Q: What does PBEsol+U give for CuLiO2 (C2/m)?
A: The calculated band gap is 0.75 eV.

Q: What does rSCAN give for B2PSb (P-4m2) (at 8 GPa)?
A: The mean electron effective mass is 0.31 m_e.